First-principles data

r2SCAN+rVV10 run on RuAl(110)/FE-Hf0.5Zr0.5O2(001) (Pca2_1)/RuAl(110) junction at zero bias (short circuit), 8 cation planes thick, ordered alloy, CsCl-type RuAl strained to fit the film, abrupt single-domain model, polarization counted from cubic fluorite, with 1/2 O added and 1/2 H added for each outermost cation at its top interface, polarized away from the top interface, at the interface that the polarization points toward (remark: not checked against measurements; the film reconstructed here) finished: density of atomic contacts across the interface between film-side O and electrode-side Al = 5.0 per nm², min. contact length (film O to electrode Al) = 1.83 Å, average contact length d_avg from oxygen in the film to aluminum in the electrode = 1.92 Å, density of atomic contacts across the interface between film-side O and electrode-side Ru = 6.3 per nm², min. contact length (film O to electrode Ru) = 2.16 Å, average contact length d_avg from oxygen in the film to ruthenium in the electrode = 2.30 Å